Simulation summary

## MgSiF6 (R-3)
r2SCAN meta-GGA results
ρ: 3.08 g cm⁻³
energy relative to the most stable decomposition products: -60 meV/atom
cohesive energy Ec: 5.07 eV atom⁻¹

## PdAgH (R3m)
r²SCAN with the coupling to phonons results
γ (r2SCAN): 1.75 mJ/(mol K²)

## Ba3Ti2GeO9 (P-3m1)
r2SCAN meta-GGA results
cell volume per atom: 12.5 Å³ per atom

## SrBe(CO3)2 (C2)
r²SCAN+rVV10 results
formation energy: -2.27 eV atom⁻¹

## Pb2GeF8 (C2/m)
r2SCAN meta-GGA results
total magnetic moment per atom: 0.00 μB/atom

## NaAuSn (Pnma)
r2SCAN meta-GGA results
formation energy: -0.39 eV atom⁻¹

## CaSnS2 (I4_1/amd)
r2SCAN meta-GGA results
conduction-band density of states effective mass: 0.81 m_e
smallest principal value of the conduction-band effective mass tensor: 0.17 m_e
effective electron mass mn* in the direction of largest mass: 1.20 m_e
energy of the next band above the CBM at the same k-point, relative to the CBM: 0.00 eV
m*_DOS,h: 1.09 m_e
minimum eigenvalue of the hole effective-mass tensor: 0.10 m_e

## KNa7Be4I16 (Pm)
r²SCAN+rVV10 results
total magnetic moment per atom: 0.00 μB/atom

## YBiXe2F6 (Fm-3m)
r2SCAN meta-GGA results
cell volume per atom: 19.2 Å³ per atom

## Sm3AuSnS7 (P6_3)
r²SCAN, for one domain at 0 K results
absolute value of the piezoelectric charge constant d33 along the c axis: 56.1 pC/N

## CsAg2PS4 (C2/c)
r²SCAN+rVV10 results
max. Brillouin FOM (n⁷p²/ρv): 1977.8 10⁻⁹ m² s/kg
pressure coefficient of the mean refractive index: 76.94 10⁻³ per GPa
stress-optical constant C_max: 83.58 per TPa
maximum acousto-optical figure of merit n⁶p²/(ρv³) for longitudinal sound waves: 528.4 10⁻¹⁵ s³/kg

## BaH2 (P42/mnm)
r²SCAN+rVV10 results
total magnetic moment per atom: 0.00 μB/atom

## NaMgSb (P4/nmm)
r2SCAN meta-GGA results
remark: without LO-TO splitting
top zone-centre optical mode: 282 cm-1

## Na3O(NO2) (Cmm2)
r2SCAN meta-GGA results
static dielectric constant ε0: 9.9

## Ba2RhSbO6 (Fm-3m)
r2SCAN meta-GGA results
ρ: 7.36 g cm⁻³
energy relative to the most stable decomposition products: 30 meV/atom
cohesive energy Ec: 4.99 eV atom⁻¹
density of states at the Fermi energy: 0.19 per eV per atom

## TiNb2Mo (F-43m)
DFT (PBEsol) results
logarithmically averaged phonon energy ħω_log: 15.0 meV
London magnetic penetration depth of the defect-free crystal: 39 nm
superconducting coherence length in the clean limit: 17 nm
Fermi-surface variation of the superconducting energy gap Δ: 16 %
λ⟨ω²⟩: 407 meV²